| formula | system | functional | remark | result |
|---|---|---|---|---|
| pristine Ru(0001) | Si atom (in H3NSi3; bonded to H and N, and to 2 Ru of the surface; one of 2 alike) of reacted trisilylamine (split into H6NSi3 (on Ru) and 3 × H (on Ru)), 0.99 nm⁻² coverage | PBEsol ΔSCF on r²SCAN+rVV10 geometries | not checked against measurements; other products may be lower | Si 2p3/2 binding energy shift relative to Si bonded to 3 H and N in gas-phase SiH3(NSi2H6), with the work function of the adsorbate-free surface added -1.92 eV |
| amorphous SiO2 with 4.1 OH groups/nm² | Si atom (in C6H14NSi; bonded to N and 2 C, and to O of the surface) of the adsorbed product of the step O-H* + SiMe3(NC4H8) → O-SiMe2(NC4H8)* + CH4, 0.69 nm⁻² coverage | r²SCAN ΔSCF on r²SCAN+rVV10 geometries | not checked against measurements; one small patch, and a learned potential made the glass; the surface is metastable, as it has a lower form; the product may have lower forms | core-level Si 2p3/2 binding-energy shift (relative to Si bonded to N and 3 C in gaseous SiMe3(NC4H8)) 1.32 eV; initial-state part of the Si 2p3/2 shift (relative to Si bonded to N and 3 C in gaseous SiMe3(NC4H8)) 1.77 eV; final-state (screening) part of the Si 2p3/2 shift (relative to Si bonded to N and 3 C in gaseous SiMe3(NC4H8)) -0.45 eV |
| pristine Mo(110) | Si atom (bonded to 4 Mo of the surface) of reacted SiCl2 (split into Si (on Mo) and 2 × Cl (on Mo)), 0.89 nm⁻² coverage | r²SCAN ΔSCF on r²SCAN+rVV10 geometries | not checked against measurements; other products may be lower | Si 2p3/2 BE shift from Si with 2 bonded Cl neighbors in SiCl2 vapor (WF of the adsorbate-free surface added) -6.52 eV; Si 2p3/2 BE shift due to initial-state effects, relative to Si with bonds to 2 Cl in SiCl2 vapor, with the adsorbate-free surface's WF added -2.25 eV; core-hole screening part of ΔEB(Si 2p3/2) relative to Si coordinated by 2 Cl in SiCl2(g), with the adsorbate-free work function Φ added -4.27 eV |
| (2×1)-reconstructed Si(100) surface with each dimer atom capped by one H | Si atom (bonded to 3 H) of intact adsorbed SiH2, 0.85 nm⁻² coverage | HSE06 ΔSCF on r²SCAN+rVV10 geometries | not checked against measurements; at best metastable, as a reacted form is lower | Si 2p3/2 core-level shift with respect to Si bound to 2 H atoms in gaseous SiH2 -4.06 eV |